scheelite-type CaWO₄, V(W) by r²SCAN with HSE06 band edges → N_unpaired (q = -4) 0.00, N_unpaired (q = -6) 0.00
CuAuGa₂O₄ in P6̄m2, small electron polaron by DFT-r2SCAN (remark: no self-trapped carrier was found) → energy gain of the trapped state over the delocalized state 0.00 eV
Ca4Ni3(CN)2C in C2/m, (010) surface, ending in Ca4Ni3(CN)2C over Ca4Ni3(CN)2C by DFT-r2SCAN → work function φ 3.19 eV
Sc2GeS4 in Pnma, (100) surface, ending in S over Ge by DFT-r2SCAN → Δz of surface S (positive away from the slab center) 0.09 Å
InGaZnO₄ in P2/m, Hᵢ–V(Ga) complex, ordered alloy phase by DFT-HSE06 (remark: v_Ga can rearrange into a lower defect) → pairing energy for n-type limit, EF = Ec (positive if bound) 2.71 eV
ScZn₂ in P6₃/mmc, (0001)-oriented surface, a half-occupied layer of Sc termination above Zn by DFT-r2SCAN → work function φ 3.77 eV
Ni₂Ge₀.₅Fe₀.₅O₄ in Fd3̄m, randomly mixed alloy by r²SCAN+U → formation energy per atom -1.45 eV atom⁻¹
Ag₂GaBS₄ in I4̄, V(Ga) by DFT-HSE06 → ε(1+/1-) − Ev 0.94 eV, Ec − ε(1+/1-) 1.87 eV, ε(1-/2-) − Ev 1.26 eV, Ec − ε(1-/2-) 1.56 eV, ε(2-/3-) − Ev 1.54 eV, Ec − ε(2-/3-) 1.28 eV
ordered Cd₀.₇₅Zn₀.₂₅S in P4̄3m, neutral V(Cd), Cd-rich limit by DFT-r2SCAN → change in net magnetic moment 0.0 Bohr magnetons
MgF2 in I41/amd, Mg migration by the vacancy mechanism, charge: 2, path: the easiest by HSE06 on a learned potential's paths → migration barrier 0.75 eV
La₃BiO₇ in Cmcm, (001)-oriented surface, La₂O₃ termination above 2 O, from the bulk band edges by DFT-r2SCAN → E_vac − E_CBM 2.37 eV
BiScO₃ in R3c, (112̄0)-oriented surface, O termination above O and O by DFT-r2SCAN → Δz of surface O (positive away from the slab center) -0.50 Å